Simulation summary

diamond cubic Si (Fd3̄m), Re_{Si}, charge 0, spin 1/2, about D2d symmetry, nucleus: Re with 4 Si at 2.37 Å, part of the defect and with the most spin / r2SCAN on HSE06 geometries (remark: transition-metal guests' couplings missed their lab check; a mean over unlike nuclei or directions; the orbital term is left out, and may be large) / isotropic ¹⁸⁷Re hyperfine coupling a 547 MHz / axial ¹⁸⁷Re hyperfine coupling b (A∥ = a + 2b) -40.2 MHz
low quartz (SiO₂), Re_{Si}, charge -1, spin 2, about C2 symmetry, nucleus: Re with 4 O at 1.95 to 1.98 Å, part of the defect and with the most spin / HSE (remark: transition-metal guests' couplings missed their lab check; the ground state is unsure; the orbital term is left out, and may be large) / isotropic ¹⁸⁷Re hyperfine coupling a 973 MHz / axial ¹⁸⁷Re hyperfine coupling b (A∥ = a + 2b) -7.17 MHz